Calculated properties

orthorhombic CuNiS2 (Cmc2_1) by r2SCAN -> mass per unit volume 4.73 g/cc, signed distance to the hull of all other phases (positive above) 20 meV atom⁻¹, E_coh per atom 3.99 eV per atom, N(EF) 0.14 per eV per atom
tetragonal BaInAlTe4 (P4/nbm) by r2SCAN -> mass per unit volume 4.90 g/cc, signed distance to the hull of all other phases (positive above) 0 meV atom⁻¹, E_coh per atom 3.48 eV per atom
monoclinic LiMnTiO4 (C2/c) by r²SCAN+U -> mass per unit volume 3.89 g/cc, signed distance to the hull of all other phases (positive above) 26 meV atom⁻¹
monoclinic MgInF5 (C2/c) by r2SCAN -> mass per unit volume 4.25 g/cc, signed distance to the hull of all other phases (positive above) 21 meV atom⁻¹, E_coh per atom 4.44 eV per atom
Li2SrZn2Si2 (R-3m) by r2SCAN -> mass per unit volume 3.70 g/cc, signed distance to the hull of all other phases (positive above) 124 meV atom⁻¹, E_coh per atom 2.76 eV per atom, N(EF) 0.13 per eV per atom
hexagonal NaSnN (P6_3mc) by r²SCAN+rVV10 -> mass per unit volume 5.01 g/cc, signed distance to the hull of all other phases (positive above) -18 meV atom⁻¹, E_coh per atom 3.36 eV per atom
hexagonal Ba3Fe2TeO9 (P6_3mc) by r²SCAN+U -> mass per unit volume 6.40 g/cc, signed distance to the hull of all other phases (positive above) -41 meV atom⁻¹
Na2MnO3 (C2/m) by r²SCAN+rVV10 -> mass per unit volume 4.06 g/cc, signed distance to the hull of all other phases (positive above) -79 meV atom⁻¹, E_coh per atom 4.42 eV per atom
monoclinic Zn3In2Te6 (Cm) by r2SCAN -> mass per unit volume 5.58 g/cc, signed distance to the hull of all other phases (positive above) 14 meV atom⁻¹, E_coh per atom 2.59 eV per atom
cubic osmium trioxide (Fd-3m) by r2SCAN -> mass per unit volume 6.18 g/cc, E_coh per atom 5.12 eV per atom, N(EF) 0.357 per eV per atom
orthorhombic HfGeH (Cmcm) by r2SCAN -> mass per unit volume 10.71 g/cc, signed distance to the hull of all other phases (positive above) 240 meV atom⁻¹, N(EF) 0.43 per eV per atom
orthorhombic Ti3Nb2B6 (Cmmm) by r2SCAN -> mass per unit volume 5.77 g/cc, signed distance to the hull of all other phases (positive above) 0 meV atom⁻¹, E_coh per atom 6.75 eV per atom, N(EF) 0.30 per eV per atom
orthorhombic ordered Ga0.5Al0.5O (Ima2) by r2SCAN -> mass per unit volume 4.21 g/cc, signed distance to the hull of all other phases (positive above) 298 meV atom⁻¹, E_coh per atom 5.24 eV per atom
orthorhombic Sr3Pt3Zn (Cmcm) by r²SCAN+rVV10 -> mass per unit volume 8.99 g/cc, signed distance to the hull of all other phases (positive above) 2 meV atom⁻¹, E_coh per atom 4.49 eV per atom, N(EF) 0.39 per eV per atom
La2NF (R-3m) by r2SCAN -> mass per unit volume 7.04 g/cc, signed distance to the hull of all other phases (positive above) 60 meV atom⁻¹, E_coh per atom 5.66 eV per atom, N(EF) 0.31 per eV per atom
tetragonal Fe3GaSi2 (P4/mmm) by r2SCAN -> mass per unit volume 7.65 g/cc, signed distance to the hull of all other phases (positive above) 80 meV atom⁻¹, E_coh per atom 4.51 eV per atom, N(EF) 0.39 per eV per atom
triclinic Cr8O21 (P1) by r2SCAN -> mass per unit volume 3.09 g/cc, signed distance to the hull of all other phases (positive above) 24 meV atom⁻¹, E_coh per atom 4.84 eV per atom
tetragonal HfAu (P4/mmm) by r2SCAN -> mass per unit volume 16.07 g/cc, signed distance to the hull of all other phases (positive above) 150 meV atom⁻¹, E_coh per atom 5.33 eV per atom, N(EF) 0.86 per eV per atom
rhombohedral Sb2TeSe2 (R3m) by r²SCAN+rVV10 -> mass per unit volume 6.03 g/cc, signed distance to the hull of all other phases (positive above) 10 meV atom⁻¹, E_coh per atom 2.91 eV per atom
cubic lanthanum oxide (Ia-3) by r2SCAN -> mass per unit volume 5.88 g/cc, signed distance to the hull of all other phases (positive above) -443 meV atom⁻¹, E_coh per atom 6.96 eV per atom [measured: density 5.898 g/cm³ (cubic); La2O3 (P-3m1): cohesive energy 7.04 eV per atom]
cubic Sm2Mn2O7 (Fd-3m) by r2SCAN -> mass per unit volume 6.84 g/cc, signed distance to the hull of all other phases (positive above) -20 meV atom⁻¹
rhombohedral hafnium monochloride (R-3m) by r²SCAN+D4 -> mass per unit volume 8.04 g/cc, signed distance to the hull of all other phases (positive above) -132 meV atom⁻¹, N(EF) 0.17 per eV per atom
Ba2U2O7 (Imma) by r2SCAN -> mass per unit volume 7.52 g/cc, signed distance to the hull of all other phases (positive above) -85 meV atom⁻¹, E_coh per atom 6.72 eV per atom
rhombohedral Ag6(PF6)F6 (R-3) by r2SCAN -> mass per unit volume 5.17 g/cc, signed distance to the hull of all other phases (positive above) 36 meV atom⁻¹, E_coh per atom 3.32 eV per atom, N(EF) 0.37 per eV per atom
trigonal Sb3Te2 (P-3m1) by vdW-DF3-opt2 -> mass per unit volume 6.44 g/cc, signed distance to the hull of all other phases (positive above) 4 meV atom⁻¹, N(EF) 0.03 per eV per atom
SrPt3O6 (Cmmm) by r2SCAN -> mass per unit volume 10.33 g/cc, signed distance to the hull of all other phases (positive above) 26 meV atom⁻¹, E_coh per atom 4.74 eV per atom
hexagonal Sc4SbS3 (P6_3/mmc) by r²SCAN+rVV10 -> mass per unit volume 4.31 g/cc, signed distance to the hull of all other phases (positive above) 33 meV atom⁻¹, E_coh per atom 5.49 eV per atom, N(EF) 0.52 per eV per atom
monoclinic CuAs2O6 (C2/m) by r2SCAN -> mass per unit volume 5.75 g/cc, signed distance to the hull of all other phases (positive above) -11 meV atom⁻¹, E_coh per atom 4.12 eV per atom
monoclinic SrHg2Sn2 (C2/m) by r²SCAN+rVV10 -> mass per unit volume 8.72 g/cc, signed distance to the hull of all other phases (positive above) -17 meV atom⁻¹, E_coh per atom 2.50 eV per atom, N(EF) 0.20 per eV per atom
zircon-type scandium phosphate (I4_1/amd) by r²SCAN+rVV10 -> mass per unit volume 3.72 g/cc, signed distance to the hull of all other phases (positive above) -175 meV atom⁻¹, E_coh per atom 6.42 eV per atom [measured: density 3.71 g/cm³ (pretulite, calculated from X-ray cell)]
double perovskite Sr2CaUO6 by r2SCAN -> mass per unit volume 5.98 g/cc, signed distance to the hull of all other phases (positive above) -18 meV atom⁻¹, E_coh per atom 6.21 eV per atom
hexagonal Pt2AsSe (P-6m2) by r²SCAN+rVV10 -> mass per unit volume 12.51 g/cc, signed distance to the hull of all other phases (positive above) 275 meV atom⁻¹, E_coh per atom 4.66 eV per atom, N(EF) 0.58 per eV per atom